Calculated properties

Task: estimate the r²SCAN result for V_{Sb}[0] (next to 1 Al and 3 Ga) in trigonal Ga2Al2AsSb3 [P3m1] (simulation box of 32 atoms).
Answer: density of states within about 0.4 eV of the Fermi level 0.088 states/eV per atom

Task: estimate the r²SCAN+D3(BJ) result for skippenite (Bi2Se2Te) [R-3m].
Answer: lattice constant a 4.235 Å and lattice constant c 29.97 Å
Experimentally, it has a = 4.218, c = 29.24 Å (tetradymite type).